DFT results

When Lu2Si2O7 (P43212) is calculated with r2SCAN+U, at the ground state's structure, the Ce(III) 5d level depth below E_C (est.) is 0.81 eV.
When Fe9Co4Zn12 (I4/mmm) is calculated with r2SCAN, the average volume per atom is 12.6 Å³ per atom.